Simulation summary

Crystal  Space group  System  Method  Remark  Result
(001)-oriented NiSi surface  Pmmn  14.0 Å thick layer  DFT (PBEsol)  -  density of states within about 0.2 eV of the Fermi level 0.406 states/eV per atom
Ti  -  (0001)-oriented film, thickness ≈ 14 Å  DFT (PBE)  -  density of states within about 0.2 eV of the Fermi level 1.522 states/eV per atom
CoFe  -  (010)-oriented film, roughly 12 Å in thickness, corresponding to a {110} face of the cubic parent  DFT-LDA  -  density of states within about 0.2 eV of the Fermi level 1.086 states/eV per atom; spin polarisation near the Fermi level -61.65 %; largest spin moment on one atom 2.735 μB
Cu  Fm-3m  (111) surface, 12.4 Å film  DFT (PBEsol)  -  density of states within about 0.2 eV of the Fermi level 0.313 states/eV per atom
(112̄0)-oriented hexagonal close-packed Ru surface  -  8.2 Å thick layer  DFT (PBEsol)  -  density of states within about 0.2 eV of the Fermi level 1.482 states/eV per atom
(100)-oriented Ta₂NbAl₉ surface  C2/m  12.7 Å thick layer  DFT-LDA  -  density of states within about 0.2 eV of the Fermi level 0.581 states/eV per atom
PdAu3  -  (111) film, about 9 Å thick, with Cd for the outermost Au  DFT (PBEsol)  doubtful  density of states within about 0.2 eV of the Fermi level 0.402 states/eV per atom
FeCoPt2  Pmmm  (110) surface, 6.6 Å film  DFT (PBE)  doubtful  density of states within about 0.2 eV of the Fermi level 1.010 states/eV per atom; spin polarisation near the Fermi level -62.52 %; largest spin moment on one atom 3.133 μB
AgCuSn  -  (001) film, about 13 Å thick, with Sb for the outermost Sn  r2SCAN meta-GGA  -  density of states within about 0.2 eV of the Fermi level 0.337 states/eV per atom
(100)-oriented Hf₄PtCd surface  C2/m  11.5 Å thick layer  DFT (PBEsol)  -  density of states within about 0.2 eV of the Fermi level 1.198 states/eV per atom
(111)-oriented alpha-Sn surface  Fd3̄m  H-terminated 15.1 Å slab  PBE+D3(BJ)  doubtful  density of states within about 0.2 eV of the Fermi level 0.022 states/eV per atom
Ti2HfCN2  Imm2  -  r2SCAN meta-GGA  -  density of states within about 0.2 eV of the Fermi level 0.359 states/eV per atom
3R-CaSi2  R-3m  -  DFT (PBEsol)  -  density of states within about 0.2 eV of the Fermi level 0.250 states/eV per atom; mean Fermi velocity 4.077 10⁵ m/s
(100)-oriented BaAl₄ surface  I4/mmm  6.8 Å thick layer  r2SCAN meta-GGA  -  density of states within about 0.2 eV of the Fermi level 0.603 states/eV per atom
(101)-oriented BaIr₂P₂ surface  I4/mmm  3.8 Å thick layer  DFT (PBEsol)  -  density of states within about 0.2 eV of the Fermi level 1.041 states/eV per atom
Ag₂CuAl₂  -  (001)-oriented film, film thickness ca. 9 Å, Miller indices {110} in the underlying tetragonal lattice, Au substitution at the outermost Ag positions  LDA (VWN)  -  density of states within about 0.2 eV of the Fermi level 0.324 states/eV per atom
umangite (Cu₃Se₂)  -  -  DFT (PBEsol)  -  density of states within about 0.2 eV of the Fermi level 0.816 states/eV per atom
(100)-oriented LiBe₂PbGe surface  P4/nmm  3.9 Å thick layer  DFT (PBEsol)  doubtful  density of states within about 0.2 eV of the Fermi level 0.379 states/eV per atom
TiSi  -  (010)-oriented film, ~8 Å thick, outermost Ti replaced by Zr  DFT (PBE)  -  density of states within about 0.2 eV of the Fermi level 0.636 states/eV per atom
(100)-oriented Pt₂GeSi surface  Pmma  4.9 Å thick layer  rev-vdW-DF2  -  density of states within about 0.2 eV of the Fermi level 0.170 states/eV per atom
(110)-oriented RuNiGe₂ surface  P4/mmm  4.3 Å thick layer  DFT (PBE)  -  density of states within about 0.2 eV of the Fermi level 0.650 states/eV per atom
B2 NiAl  Pm-3m  (110) surface, 18.2 Å film  DFT-LDA  -  density of states within about 0.2 eV of the Fermi level 0.452 states/eV per atom
(100)-oriented WMoSi₄ surface  Cmmm  6.8 Å thick layer  DFT (PBEsol)  -  density of states within about 0.2 eV of the Fermi level 0.650 states/eV per atom
Ba₂GeSi  -  (010)-oriented film, thickness t ≈ 8 Å (ordered-cell indices), Pb substitution at the outermost Si sites  PBE+D3(BJ)  -  density of states within about 0.2 eV of the Fermi level 0.920 states/eV per atom
WGe₂  I4/mmm  -  optB86b-vdW  -  density of states within about 0.2 eV of the Fermi level 0.296 states/eV per atom; mean Fermi velocity 4.596 10⁵ m/s
(112̄0)-oriented HgIn surface  R3̄m  7.4 Å thick layer  DFT (PBE)  -  density of states within about 0.2 eV of the Fermi level 0.474 states/eV per atom
(100)-oriented epsilon-AuSn₂ surface  -  3.5 Å thick layer  DFT-LDA  -  density of states within about 0.2 eV of the Fermi level 0.470 states/eV per atom
C40 TaSi2  P6422  (0001) surface, 6.6 Å film  DFT (PBE)  -  density of states within about 0.2 eV of the Fermi level 0.824 states/eV per atom
DyNiSb  F-43m  -  LDA+U  -  density of states within about 0.2 eV of the Fermi level 2.442 states/eV per atom; mean Fermi velocity 0.294 10⁵ m/s; spin polarisation near the Fermi level -98.08 %; largest spin moment on one atom 4.896 μB
Cu3Al2  C2/m  (001) surface, 8.6 Å film  DFT (PBEsol)  -  density of states within about 0.2 eV of the Fermi level 0.322 states/eV per atom
(111)-oriented fcc Co surface  -  4.0 Å thick layer  DFT (PBE)  -  density of states within about 0.2 eV of the Fermi level 0.754 states/eV per atom; spin polarisation near the Fermi level -57.63 %; largest spin moment on one atom 1.738 μB
(001)-oriented HfTa₂Ge₂Si₄ surface  C222  13.4 Å thick layer  WC  -  density of states within about 0.2 eV of the Fermi level 0.474 states/eV per atom